DFT-r2SCAN predicts that the LuGa₃ (10-11) surface [No. 194] has a WF of 4.16 eV.

r2SCAN+U gives the Y₂Ni₂O₇ (110) surface [No. 227] (ISPIN = 1) a WF of 3.62 eV.

DFT-r2SCAN predicts that the Pt₃B (10-10) surface [No. 182] has a WF of 5.38 eV.

DFT (LDA) predicts that the (112) surface of SrCa2Cu2ZnSi3 [Cmcm] has a WF of 3.41 eV.

DFT-r2SCAN predicts that the La₂Ni₃ (131) surface [No. 64] (ISPIN = 1) has a WF of 2.67 eV.

DFT-r2SCAN gives the HfTa₃N₆ (10-2) surface [No. 11] a WF of 3.64 eV.

DFT-r2SCAN gives the (331) surface of PtIn2 [Fm-3m] a WF of 4.31 eV.

DFT-r2SCAN gives the Si₃O₃N₂ (110) surface [No. 46] a WF of 6.68 eV.